DFT results

| compound | system | theory | remark | log₁₀ of the forward rate constant k_f (s⁻¹) at 200 °C | log₁₀ of the forward rate constant k_f (s⁻¹) at 300 °C | log₁₀ of the forward rate constant k_f (s⁻¹) at 400 °C | log10(reaction probability per collision from the gas) at 300 °C, site blocking by the layer ignored |
|---|---|---|---|---|---|---|---|
| the reaction Ir(hfac)(CO)2* → Ir(CO)2* + hfac* on Ir(211) precovered with 7.7 O per nm² | 1.82 nm² cell, hfac: hexafluoroacetylacetonate | harmonic transition-state theory on r2SCAN+rVV10//rev-vdW-DF2 | the same calculation in rev-vdW-DF2 missed its lab check on clean surfaces' barriers; may be too fast, as any rise to the separated fragments isn't counted | 3.0 | 4.9 | 6.2 | 0.0 |